Calculated properties

With DFT (r2SCAN), we obtain for orthorhombic AlIn2Mg3 (Cmmm, #65) an average Bader charge of Mg of 1.45 e, an average Bader charge of In of -1.58 e and an average Bader charge of Al of -1.19 e.
Calculations on monoclinic Lu2O7Zr2 (C2/m, #12) with DFT (r2SCAN) yield an average Bader charge of Lu of 2.23 e, an average Bader charge of Zr of 2.60 e and an average Bader charge of O of -1.38 e.
With DFT (r2SCAN), we obtain for rhombohedral Al3Ca2Si (R-3m, #166) an average Bader charge of Ca of 1.27 e, an average Bader charge of Al of -0.20 e and an average Bader charge of Si of -1.93 e.
With DFT (r2SCAN), we obtain for orthorhombic Al9Rh3Y2 (Cmcm, #63) an average Bader charge of Y of 1.53 e, an average Bader charge of Rh of -4.27 e and an average Bader charge of Al of 1.08 e.
Calculations on orthorhombic As4BaPd2Sr (Amm2, #38) with DFT (r2SCAN) yield an average Bader charge of Ba of 1.30 e, an average Bader charge of Sr of 1.45 e, an average Bader charge of Pd of -0.36 e and an average Bader charge of As of -0.51 e.
Calculations on triclinic C11H20N2O3 (P1, #1) with r²SCAN+rVV10 yield an average Bader charge of C of 0.42 e, an average Bader charge of H of 0.08 e, an average Bader charge of O of -1.27 e and an average Bader charge of N of -1.21 e.
Calculations on Y2MgCu2 (Immm) with DFT (r2SCAN) yield an average Bader charge of Y of 1.45 e, an average Bader charge of Mg of 1.08 e and an average Bader charge of Cu of -1.99 e.
Calculations on trigonal BaF6NaSc (P-31c, #163) with DFT (r2SCAN) yield an average Bader charge of Na of 0.90 e, an average Bader charge of Ba of 1.77 e, an average Bader charge of Sc of 2.24 e and an average Bader charge of F of -0.82 e.
With DFT (r2SCAN), we obtain for Nb2NiRh3 (Cmmm) an average Bader charge of Nb of 1.32 e, an average Bader charge of Ni of -0.23 e and an average Bader charge of Rh of -0.80 e.
Calculations on monoclinic CuPtSe3 (C2/m, #12) with DFT (r2SCAN) yield an average Bader charge of Cu of 0.46 e, an average Bader charge of Pt of 0.17 e and an average Bader charge of Se of -0.21 e.
With DFT (r2SCAN), we obtain for PdPt9Sb2 (P4/mmm) an average Bader charge of Pd of 0.12 e, an average Bader charge of Pt of -0.25 e and an average Bader charge of Sb of 1.08 e.
With DFT (r2SCAN), we obtain for cubic Cu3Ga8W2 (I-43d, #220) an average Bader charge of W of 0.06 e, an average Bader charge of Cu of -0.26 e and an average Bader charge of Ga of 0.08 e.
With DFT (r2SCAN), we obtain for monoclinic AgBa8Ni2 (C2/m, #12) an average Bader charge of Ba of 0.62 e, an average Bader charge of Ni of -1.62 e and an average Bader charge of Ag of -1.68 e.
Calculations on orthorhombic Ag5BiTe4 (Pmmn, #59) with r²SCAN+rVV10 yield an average Bader charge of Ag of 0.16 e, an average Bader charge of Bi of 0.79 e and an average Bader charge of Te of -0.40 e.
With DFT (r2SCAN), we obtain for monoclinic Mg2Pd3Zn4 (C2/m, #12) an average Bader charge of Mg of 1.59 e, an average Bader charge of Pd of -1.02 e and an average Bader charge of Zn of -0.03 e.
Calculations on cubic Mg6O8Ru (Fm-3m, #225) with DFT (r2SCAN) yield an average Bader charge of Mg of 1.75 e, an average Bader charge of Ru of 1.72 e and an average Bader charge of O of -1.53 e.
With DFT (r2SCAN), we obtain for tetragonal Au3CaSn (P4/nmm, #129) an average Bader charge of Ca of 1.49 e, an average Bader charge of Au of -0.58 e and an average Bader charge of Sn of 0.25 e.
With r²SCAN+rVV10, we obtain for monoclinic LiSe3SrY (C2/m, #12) an average Bader charge of Li of 0.89 e, an average Bader charge of Sr of 1.52 e, an average Bader charge of Y of 1.96 e and an average Bader charge of Se of -1.46 e.
With r²SCAN+U, we obtain for rhombohedral AcB4O12V3 (R3, #146) an average Bader charge of Ac of 2.36 e, an average Bader charge of V of 2.03 e, an average Bader charge of B of 2.42 e and an average Bader charge of O of -1.51 e.
With DFT (r2SCAN), we obtain for Y2FePt9 (P4/mmm) an average Bader charge of Y of 1.80 e, an average Bader charge of Fe of 1.06 e and an average Bader charge of Pt of -0.52 e.
With DFT (r2SCAN), we obtain for PdHfF6 (Fm-3m) an average Bader charge of Pd of 1.45 e, an average Bader charge of Hf of 2.93 e and an average Bader charge of F of -0.73 e.
Calculations on monoclinic S4V3 (C2/m, #12) with DFT (r2SCAN) yield an average Bader charge of V of 1.45 e and an average Bader charge of S of -1.09 e.
Calculations on pyrochlore Gd2Ge2O7 with DFT (r2SCAN) yield an average Bader charge of Gd of 2.16 e, an average Bader charge of Ge of 2.53 e and an average Bader charge of O of -1.34 e.
Calculations on monoclinic K2Te4UY (P2/m, #10) with r²SCAN+rVV10 yield an average Bader charge of K of 0.79 e, an average Bader charge of Y of 1.88 e, an average Bader charge of U of 1.72 e and an average Bader charge of Te of -1.30 e.